First-principles data

Compound; Symmetry; System; Theory; Wavenumber of the lowest-lying optical phonon at the Brillouin zone centre (negative if imaginary) [1/cm]
LiTiPdIn; F-43m, no. 216; -; BEEF-vdW; 162.6
Ti₂VSi₂; P4/mbm, no. 127; +1% uniaxial strain along [110]; MACE-MPA-0 (machine-learned potential); 120.6